1. second transition state in the aqueous cleavage of the Si-O bond of Si(OSiH3)(OH)F-OSiH3 (a cluster model of SiO2) by F⁻ with NH4⁺, 3 further explicit waters, etchant at 1 mol/L, its parts already together, associative path; at this point: 2 H transfers: ωB97M-V/SMD//B3LYP-D4 Si-O Wiberg bond order (bond to the leaving group) 0.41, intrinsic atomic orbital charge on the central Si 1.96 e, intrinsic atomic orbital charge on the leaving O -0.89 e
2. TS1 (Si(OH)2F-OSi(OH)3 + H3PO4, Si–O cleavage, SiO2 cluster model, aq.), 4 further explicit waters, etchant at 1 mol/L, associative path; at this point: Si-O forms and H transfer: ωB97M-V/SMD//B3LYP-D4 Si-O Wiberg bond order (bond to the leaving group) 0.71, intrinsic atomic orbital charge on the central Si 1.97 e, intrinsic atomic orbital charge on the leaving O -1.02 e, Si-O Wiberg bond order (forming bond) 0.22
3. intermediate in the aqueous cleavage of the Si-O bond of Si(OH)3-OAl(OH)3⁻ (a cluster model of a silicate of Al) by acid hydrolysis with H3O⁺, 3 further explicit waters, etchant at 1 mol/L, associative path; at this point: adduct: ωB97M-V/SMD//B3LYP-D4 Si-O Wiberg bond order (bond to the leaving group) 0.51, intrinsic atomic orbital charge on the central Si 1.89 e, intrinsic atomic orbital charge on the leaving O -0.88 e
4. the second transition state in the aqueous cleavage of the Si-O bond of Si(OH)3-OAs(OH)2 (a cluster model of arsenic-doped oxide) by water (helped by NH3), 3 further explicit waters, etchant at 1 mol/L, associative path; at this point: Si-O breaks: ωB97M-V/SMD//B3LYP-D4 Si-O Wiberg bond order (bond to the leaving group) 0.30, intrinsic atomic orbital charge on the central Si 1.86 e, intrinsic atomic orbital charge on the leaving O -0.97 e
5. the first transition state in the aqueous cleavage of the Si-O bond of Si(OH)3-OH by HF2⁻, 6 further explicit waters, etchant at 1 mol/L, associative path; at this point: Si-F forms: ωB97M-V/SMD//B3LYP-D4 Si-O Wiberg bond order (bond to the leaving group) 0.69, intrinsic atomic orbital charge on the central Si 1.91 e, intrinsic atomic orbital charge on the leaving O -0.89 e, Si-F Wiberg bond order (forming bond) 0.23
6. third intermediate in the aqueous cleavage of the Si-O bond of Si(OH)F2-OSi(OH)3 (a cluster model of SiO2) by two HF, 3 further explicit waters, etchant at 1 mol/L, its parts already together, associative path; at this point: adduct: ωB97M-V/SMD//B3LYP-D4 Si-O Wiberg bond order (bond to the leaving group) 0.57, intrinsic atomic orbital charge on the central Si 1.99 e, intrinsic atomic orbital charge on the leaving O -1.04 e
7. the second transition state in the aqueous cleavage of the Si-O bond of SiF3-OSn(OH)3 (a cluster model of a silicate of Sn) by water, 3 further explicit waters, in pure water, associative path; at this point: H transfer: ωB97M-V/SMD//B3LYP-D4 Si-O Wiberg bond order (bond to the leaving group) 0.79, intrinsic atomic orbital charge on the central Si 2.00 e, intrinsic atomic orbital charge on the leaving O -1.05 e
8. second transition state in the aqueous cleavage of the Si-O bond of Si(OSiH3)3-OSiH3 (a cluster model of SiO2) by HF2⁻ with NH4⁺, 3 further explicit waters, etchant at 1 mol/L, its parts already together, associative path; at this point: Si-O breaks and 2 H transfers: ωB97M-V/SMD//B3LYP-D4 Si-O Wiberg bond order (bond to the leaving group) 0.39, intrinsic atomic orbital charge on the central Si 1.90 e, intrinsic atomic orbital charge on the leaving O -0.91 e
9. intermediate in the aqueous cleavage of the Si-O bond of Si(OSiH3)(CH3)2-OSiH3 (a cluster model of a low-k organosilicate) by water (helped by NH3), 3 further explicit waters, etchant at 1 mol/L, associative path; at this point: adduct: ωB97M-V/SMD//B3LYP-D4 Si-O Wiberg bond order (bond to the leaving group) 0.44, intrinsic atomic orbital charge on the central Si 1.64 e, intrinsic atomic orbital charge on the leaving O -1.01 e
10. the intermediate in the aqueous cleavage of the Si-O bond of Si(CH3)(OH)2-OH (a cluster model of a low-k organosilicate) by acid hydrolysis with H3O⁺, 3 further explicit waters, etchant at 1 mol/L, associative path; at this point: adduct: ωB97M-V/SMD//B3LYP-D4 Si-O Wiberg bond order (bond to the leaving group) 0.42, intrinsic atomic orbital charge on the central Si 1.79 e, intrinsic atomic orbital charge on the leaving O -0.70 e
11. fourth first-order saddle point for hydrolytic rupture of the Si-O bond of the Si(OSiH3)2(OH)-OH cluster (a model of SiO2) in aqueous solution, 3 further explicit waters, in pure water, associative path; at this point: Si-O breaks: ωB97M-V/SMD//B3LYP-D4 Si-O Wiberg bond order (bond to the leaving group) 0.22, intrinsic atomic orbital charge on the central Si 1.90 e, intrinsic atomic orbital charge on the leaving O -0.75 e
12. third transition state in the aqueous cleavage of the Si-O bond of Si(C6H5)(OH)2-OSiH3 (a cluster model of a low-k film or a silane's monolayer) by HF, 3 further explicit waters, etchant at 1 mol/L, associative path; at this point: Si-O breaks: ωB97M-V/SMD//B3LYP-D4 Si-O Wiberg bond order (bond to the leaving group) 0.18, intrinsic atomic orbital charge on the central Si 1.86 e, intrinsic atomic orbital charge on the leaving O -0.88 e
13. the intermediate in the aqueous cleavage of the Si-O bond of Si-OH at a bridgehead of the cage Si(OSiH2O)3SiH (a cluster model of SiO2) by OH⁻, 3 further explicit waters, etchant at 1 mol/L, associative path; at this point: adduct: ωB97M-V/SMD//B3LYP-D4 Si-O Wiberg bond order (bond to the leaving group) 0.69, intrinsic atomic orbital charge on the central Si 1.85 e, intrinsic atomic orbital charge on the leaving O -0.88 e
14. second saddle point along the reaction coordinate for Si–O cleavage by OH⁻ in water (SiO2 modeled as a Si(OH)2F-OSiH3 cluster), 4 further explicit waters, etchant at 1 mol/L, associative path; at this point: Si-O breaks: ωB97M-V/SMD//B3LYP-D4 Si-O Wiberg bond order (bond to the leaving group) 0.19, intrinsic atomic orbital charge on the central Si 1.95 e, intrinsic atomic orbital charge on the leaving O -1.05 e